When Cd1 Mg1 O7 Zn5 (R3m, no. 160) is calculated with HSE, the lattice constant a is 3.269 Å, the lattice constant c is 56.64 Å, the density is 5.472 g/cm³ and the mean distance to the nearest neighbour is 1.982 Å. When ordered Cd0.6Hg0.4S0.6Se0.4 (R3m, no. 160) is calculated with Stillinger-Weber (force field), the shear modulus (Hill average) is 30.55 GPa, the Young's modulus (Hill average) is 78.00 GPa, the elastic constant C11 is 101.2 GPa, the elastic constant C12 is 36.65 GPa, the elastic constant C13 is 35.08 GPa and the elastic constant C33 is 107.1 GPa. When InBiO4 (Cmmm) is calculated with MACE-MPA-0+D3(BJ) (machine-learned potential), the volume is 14 Å³ per atom. We ran r²SCAN+D3(BJ)-ATM on Au1 S2 Sc1 (P3m1, no. 156) (remark: without LO-TO splitting) and found that its highest zone-center phonon is 392 cm⁻¹. We ran PBE0 on In2 O4 Sr1 (Pnma, no. 62) (+1.6% biaxial strain parallel to (001), zero out-of-plane strain) and found that its theoretical band gap is 4.0 eV. Experimentally, unstrained In2 O4 Sr1 (tunnel structure, Pnma) has a band gap of 3.6 eV. We ran r²SCAN on MnPd3 (Pm-3m) (on the lattice of MnNi3) and found that its mean distance to the nearest neighbour is 2.509 Å and its mean distance from the Pd site to its 12 nearest neighbours is 2.509 Å. When MnBeZn2O4 (I-42m) is calculated with GGA-PBEsol, the magnetic moment is 0.6 μB per atom. When Co1 Ir1 Nb1 (P63/mmc, no. 194) is calculated with HSE, the lowest optical phonon at the zone centre (negative if imaginary) is 123.8 cm⁻¹.